free-standing (001) slab of antipolar orthorhombic (Pbca) Hf₀.₅Zr₀.₅O₂ with 2 cation layers, indexed on a 10.0 × 5.2 × 5.1 Å cell, Hf and Zr in alternate planes, bare by HSE06 on r2SCAN+rVV10 geometries (remark: not checked against measurements; the film left that phase as it relaxed, and what it became depends on the search; the k-mesh can miss a band edge) → ionisation energy (mean of both faces) 8.87 eV, electron affinity (mean of both faces) 2.64 eV, calculated band gap (counting any surface states) 6.23 eV